DFT results

Crystal, Symmetry, Method, Remark, Top optical phonon [cm⁻¹]
WRu4, I4/m, HSE12s, without LO-TO splitting, 250